Simulation summary

At the LDA level, Na2TlInCl4 (space group P2/m) (remark: doubtful: it includes the strain energy of another functional's geometry) shows an E_f of -1.42 eV/atom. At the r²SCAN level, SrPdAs (space group P63/mmc) shows an average volume per atom of 23.7 Å³/atom. At the r²SCAN level, ZrAl2Mn3 (space group P4/mmm) shows a volumetric mass density of 5.458 g/cc, a mean nearest-neighbour distance of 2.689 Å, a unit-cell edge length a of 3.122 Å, a length of lattice vector c of 9.678 Å and an average distance from the Zr site to its 14 nearest neighbors of 3.040 Å. At the GGA-PBEsol level, Ta2W2CN3 (space group Pm) shows an average volume per atom of 10.4 Å³/atom.